Simulation summary

| crystal | system | theory | remark | result |
|---|---|---|---|---|
| single F-for-O substitution in an amorphous oxide with cation composition In:Ga:Zn = 3:1:1 | on a fourfold-coordinated O site with In neighbors at 2.12, 2.24, 2.34 and 2.37 Å in the defect-free host | HSE06 | a learned potential made the glass; not checked against measurements; one site in one model; the ion has left its site, so it's more like an interstitial near a neutral vacancy; a lower form of another sort isn't counted | (−/+) charge transition level below the CBM -1.04 eV |
| one N atom replacing one O atom in amorphous In-Zn oxide (In:Zn atomic ratio 5:1) | O site, originally CN = 3 with r(O–Zn) = 1.86, 1.98 Å and r(O–In) = 2.04 Å | r²SCAN | a learned potential made the glass; not checked against measurements, and a related check on crystals missed; a single hole may be bound too weakly; one site in one model; in a larger cell the conduction band may take its electrons | (−/0) charge transition level below the CBM -0.60 eV; (−/0) charge transition level above the VBM 1.49 eV |
| interstitial O in amorphous In-Zn oxide (In:Zn = 1:3) | at a site where it rests at charge 0 as a peroxide ion, with O bonded to Zn at 2.06 Å, Zn at 2.06 Å, In at 2.40 Å, and O bonded to Zn at 1.96 Å, Zn at 2.16 Å, Zn at 2.24 Å | HISS | a learned potential made the glass; not checked against measurements, and a related check on crystals missed; a single hole may be bound too weakly; one site in one model; includes a lasting rearrangement of the glass; a lower form of another sort isn't counted | (2−/−) charge transition level below the CBM 2.14 eV; (2−/−) charge transition level above the VBM 0.88 eV |
| one N atom replacing one O atom in amorphous Ga-Zn oxide (Ga:Zn atomic ratio 1:5) | mean of the values at the individual sites | r²SCAN | a learned potential made the glass; not checked against measurements, and a related check on crystals missed; the RPA puts such levels lower in energy | (−/+) charge transition level below the CBM 0.85 eV |
| single N-for-O substitution in an amorphous oxide with cation composition In:Ga:Zn = 2:1:2 | O site, originally CN = 3 with r(O–Ga) = 1.82, 1.85 Å and r(O–Zn) = 1.98 Å | r²SCAN | a learned potential made the glass; not checked against measurements, and a related check on crystals missed; the RPA puts such levels lower in energy; one site in one model | (−/+) charge transition level below the CBM 0.49 eV |
| N_O defect in amorphous InGaZnO₄ with a low mass density of 5.24 g cm⁻³ | mean of the values at the individual sites | DD-PBE0 | a learned potential made the glass; not checked against measurements, and a related check on crystals missed | (−/+) charge transition level below the CBM 1.60 eV; (−/+) charge transition level above the VBM 2.18 eV |
| an O vacancy in amorphous In-Ga-Zn oxide (In:Ga:Zn = 1:4:1) | 174-atom sample no. 2 | r²SCAN | a learned potential made the glass; not checked against measurements; the RPA puts such levels lower in energy | E_c − E(+2/0), lowest-energy site for each charge state -0.09 eV |
| oxygen interstitial (O_i) in amorphous Ga-Zn oxide with Ga:Zn = 5:1 | at a site where it rests at charge 0 as a peroxide ion, with O bonded to Ga at 1.90 Å, Ga at 2.23 Å, Zn at 2.36 Å, and O bonded to Ga at 1.96 Å, Ga at 2.08 Å | HSE06 | a learned potential made the glass; not checked against measurements, and a related check on crystals missed; the RPA puts such levels lower in energy; one site in one model | (2−/0) charge transition level below the CBM 1.82 eV |
| oxygen interstitial (O_i) in amorphous In-Ga oxide with In:Ga = 3:1 | site where the 0 charge state forms a peroxide anion, each O coordinated to two In, at 2.12 and 2.24 Å for one O and 2.20 and 2.28 Å for the other | HISS | a learned potential made the glass; not checked against measurements, and a related check on crystals missed; one site in one model | (2−/0) charge transition level below the CBM 0.89 eV; (2−/0) charge transition level above the VBM 2.29 eV |
| one F atom replacing one O atom in amorphous In-Ga oxide (In:Ga atomic ratio 2:1) | mean of the values at the individual sites | r²SCAN | a learned potential made the glass; not checked against measurements; some of its traps are shallow in r2SCAN, and may ionise in a larger cell | (−/+) charge transition level below the CBM -1.33 eV |
| interstitial O in amorphous In-Ga-Zn-O with an In:Ga:Zn atomic ratio of 5:1:6 | at a site where it rests at charge 0 as a peroxide ion, with O bonded to In at 2.17 Å, Zn at 2.21 Å, In at 2.55 Å, and O bonded to In at 2.13 Å, In at 2.38 Å, In at 2.41 Å | r²SCAN | a learned potential made the glass; not checked against measurements, and a related check on crystals missed; a single hole may be bound too weakly; one site in one model; in a larger cell the conduction band may take its electrons | (2−/−) charge transition level below the CBM 0.36 eV; (2−/−) charge transition level above the VBM 0.61 eV |
| interstitial H in amorphous In-Ga-Zn-O with an In:Ga:Zn atomic ratio of 3:1:2 | mean of the values at the individual sites | DD-PBE0 | a learned potential made the glass; not checked against measurements | (+1/-1) CTL below the CBM (hydridic H only at charge -1) -0.78 eV |